Compound; Symmetry; System; Functional; Remark; IP [eV]
NaMg2AlS4; I-42m; (100) surface, 12.0 Å film; r²SCAN+rVV10; -; 6.36
Ag1 P2 S6 V1; -; magnesium-on-phosphorus substitution in a sheet, 1 out of 4; DFT-r2SCAN; "not the ground state; doubtful"; 6.20
matlockite-type PbFI; -; nanosheet, 2-layer; DFT (LDA); -; 6.62
rhombohedral Hg1 In1 P1 Se1; R3m, rhombohedral; (11-20) slab, 6.3 Å thick layer; DFT-r2SCAN; -; 5.58